DFT results

crystal, space group, system, method, remark, "ΔE‡(CO2* dissociation, RPBE) [eV]", RPBE dissociative adsorption energy of CO2 (adjacent fragments) [eV]
CoMoTi4, "Cmmm, no. 65", (010) surface, RPBE, "on (010), C next to Mo and Ti, O to Ti", 0.46, -4.04
SnTi5, "Cmmm, no. 65", (010) surface, RPBE, "on the Ti side of (010), next to Ti", 0.37, -5.55